* BaGa2SiS6 (P1): r2SCANh high-frequency dielectric constant 4.91, frequency of the lowest-lying optic mode at the zone centre 59 1/cm, maximum phonon frequency ω<sub>max</sub> at Γ (with NAC) 565 1/cm
* Ru<sub>3</sub>Ta(221) surface (Pm-3m, No. 221): r2SCAN surface energy 2.8 J m⁻²
* As<sub>2</sub>Ga<sub>4</sub>O<sub>9</sub> (Pbam, No. 55): r2SCAN ρ 5.15 g/cc, decomposition energy ΔE<sub>d</sub> (compound minus competing phases) 11 meV atom⁻¹, atomization energy per atom 4.65 eV/atom
* InNb<sub>3</sub>O<sub>9</sub> (P2<sub>1</sub>/m, No. 11): r2SCAN calculated E<sub>g</sub> 3.0 eV
* NiV<sub>8</sub>(210) surface (I4/mmm, No. 139), non-spin-polarized: r2SCAN workfunction 4.1 eV
* Mn12Ge5 (R32), (10-11) surface: r2SCAN surface energy 1.4 J m⁻²
* Fe<sub>2</sub>La<sub>2</sub>Te<sub>5</sub> (Cmc2<sub>1</sub>, No. 36): r2SCAN calculated E<sub>g</sub> 0.2 eV
* ScZr2In (P4/mmm): r2SCAN bulk modulus K 85 GPa
* α-ZnP2O6 (C2/c): r2SCANh total (electronic + ionic) dielectric constant 7
* rocksaline MgMoN<sub>2</sub>: r2SCAN total magnetic moment per atom 0.0 μB/atom
* BeCdGe<sub>2</sub>P<sub>4</sub> (I-4, No. 82): r2SCAN phononic thermal conductivity κ<sub>ph</sub> parallel to the crystallographic a axis at room temperature from the BTE at the r2SCAN level 21.34 W m-1 K-1, BTE-calculated b-direction phonon thermal conductivity κ<sub>ph</sub> at room temperature in r2SCAN 21.34 W m-1 K-1, r2SCAN BTE lattice thermal conductivity along c at room temperature 17.60 W m-1 K-1, Λ<sub>50</sub> at room temperature (phonon BTE, r2SCAN) 399.4 nm, isotopically pure average lattice thermal conductivity at room temperature (r2SCAN, BTE) 21.74 W m-1 K-1, Γ<sub>4ph</sub>/Γ<sub>total</sub> of heat-carrying phonons at room temperature (r2SCAN, BTE) 6.8 %
* beta-lanthanum scandium borate (R32, No. 155): Boltzmann equation in the hybrid HSE06 proportion of lattice thermal conductivity due to interband phonon tunnelling at room temperature (Boltzmann transport, HSE06) 17.00 %, κ<sub>L</sub> anisotropy (max/min) at room temperature from the HSE06 phonon BTE 1.01, min. principal κ<sub>L</sub> (300 K, BTE, HSE06) 3.47 W m-1 K-1, HSE06 mean relative line width of the phonon modes at room temperature from the Peierls-Boltzmann equation 2.20 %, κ<sub>l</sub>,avg (HSE06, T = 300 K) 3.48 W m-1 K-1 [experiment: LaSc3(BO3)4 (phase not stated): thermal conductivity = 3.52 W/(m K) (undoped host)]